DFT results

Formula  Symmetry  Method  Mean distance between the yttrium site and the 6 closest atoms [Å]
YGa<sub>2</sub>AlO<sub>6</sub>  Cm  DFT-PBEsol  2.214
ScYSi<sub>2</sub>O<sub>7</sub>  C2  DFT-PBE  2.293